Compound; Case; Theory; Remark; Forward barrier E_a,fwd, referenced to the adsorbed reactant [eV]; Transition-state energy referenced to the vapor-phase reactant [eV]
reaction MoO2(acac)2* → MoO(acac)2* + O* on Mo(321); acac: acetylacetonate; rev-vdW-DF2; "this method missed its lab check; the barrier may be far too high, as the path may not begin at the reactant's lowest pose"; 0.73; -6.44